Task: estimate the r2SCAN result for a CrNb electrode on amorphous SiO2 (remark: a learned potential made the glass).
Answer: effective work function 4.05 eV, work function of the parted electrode 3.73 eV and unrelaxed work of separation 2.27 J/m²

Q: What does r²SCAN+rVV10 give for a GaAs(111)A/Bi2Se3(0001) junction, fit 2?
A: The work of separation is 0.435 J/m², the shortest distance across is 2.79 Å and the interface dipole is -0.0798 eV.

Task: estimate the r²SCAN+rVV10 result for P4/nmm ZrSiS(001) on Fd-3m Lu2Ti2O7(100).
Answer: shortest distance across 2.19 Å and interface dipole -0.375 eV

Q: What does r²SCAN+rVV10 with HSE06 band edges give for a HfS2(0001)/Li2Se(111) heterostructure?
A: The valence offset (film less substrate) is -1.35 eV and the conduction offset (film less substrate) is -3.18 eV.

Q: What does r²SCAN+rVV10 give for an Al(111)/Zr3GeO8(101) junction?
A: The shortest distance across is 1.84 Å and the interface dipole is 1.61 eV.

Task: estimate the HSE06 + spin-orbit coupling result for a Ge0.25Si0.75/Ge0.53125Si0.46875 heterostructure on a (001) Ge0.25Si0.75 substrate.
Answer: electron barrier from the first layer into the second 0.144 eV, hole barrier from the first layer into the second -0.285 eV, calculated first layer's gap 1.02 eV and calculated second layer's gap 0.879 eV

Q: What does r²SCAN+rVV10 give for a Cu(111)/MgSiN2(100) junction?
A: The shortest distance across is 2.10 Å and the interface dipole is 1.05 eV.

Q: What does r²SCAN+rVV10 with HSE06 band edges give for Ir3Si(101) on a Sc2O2S(0001) substrate (remark: this method failed a lab check: a barrier's change between two metals on one substrate)?
A: The electron barrier is 1.48 eV and the hole barrier is 1.76 eV.

Task: estimate the r²SCAN+rVV10 result for a Rh(111)/NaI(100) junction.
Answer: shortest distance across 2.74 Å and interface dipole 1.97 eV

Task: estimate the r²SCAN+rVV10 result for Co(0001) on AlF3(10−10) (rhombohedral trifluoride structure).
Answer: spacing 2.40 Å

Q: What does r²SCAN+rVV10 with HSE06 band edges give for a MgGeN2(010)/AgCl(110) heterostructure?
A: The valence offset (film less substrate) is -0.214 eV and the conduction offset (film less substrate) is 1.59 eV.

Task: estimate the r²SCAN+rVV10 with HSE06 band edges result for PrH2(111) on a Cu3TaTe4(110) substrate (remark: this method failed a lab check: a barrier's change between two metals on one substrate; 4f levels left out).
Answer: electron barrier 0.491 eV and hole barrier 1.14 eV

Task: estimate the r²SCAN+rVV10 result for a Bi2O2Se(112)/TlInSe2(110) junction.
Answer: work of separation 0.479 J/m², shortest distance across 2.90 Å and interface dipole -0.233 eV

Task: estimate the r²SCAN+rVV10 result for a bcc W(110)/V(110) junction.
Answer: work of separation 5.97 J/m², shortest distance across 2.49 Å and contact potential -0.00842 eV

Task: estimate the r²SCAN+rVV10 result for Im-3m Na(100) on Pm-3m TiIr3(110), fit 3.
Answer: work of separation 1.81 J/m², shortest distance across 2.86 Å and contact potential -2.05 eV

Q: What does HSE06 with r²SCAN's spin-orbit shift give for monolayer ZrSeS stacked on monolayer ZrS2?
A: The calculated lower sheet's gap is 1.98 eV and the calculated upper sheet's gap is 1.38 eV.

Q: What does r²SCAN+rVV10 give for bilayer ThNI (remark: this method failed a lab check: normal stiffness)?
A: The normal stiffness is 31.7 GPa/nm.

Q: What does r²SCAN+rVV10 give for Im-3m Cs(110) on P63/m LaBr3(10-10) (remark: this method failed a lab check: work of separation)?
A: The work of separation is 0.421 J/m².

Q: What does r²SCAN+rVV10 give for a Ge3N4(10-10)/AlAs(110) junction?
A: The work of separation is 2.43 J/m², the shortest distance across is 1.83 Å and the interface dipole is 0.110 eV.

Q: What does r²SCAN+rVV10 give for Pnma GeS(100) on I4/mmm Tb2O2Te(101)?
A: The work of separation is 0.778 J/m², the shortest distance across is 1.87 Å and the interface dipole is 1.43 eV.

Q: What does r²SCAN+rVV10 give for P-3m1 La2O3(01-11) on C2/c BiVO4(010), fit 3?
A: The work of separation is 1.08 J/m², the shortest distance across is 2.08 Å and the interface dipole is -1.66 eV.

Task: estimate the r²SCAN+rVV10 result for a KNdS2(0001)/WSe2(0001) junction.
Answer: work of separation 0.205 J/m², shortest distance across 3.31 Å and interface dipole -1.15 eV

Task: estimate the r²SCAN+rVV10 with HSE06 band edges result for monolayer PtSe2 stacked on monolayer WSSe.
Answer: electron barrier from the lower sheet into the upper -0.721 eV

Task: estimate the r²SCAN+rVV10 result for a hexagonal CdSe(11-20)/Bi4O7(010) junction.
Answer: work of separation 0.727 J/m², shortest distance across 2.24 Å and interface dipole 2.43 eV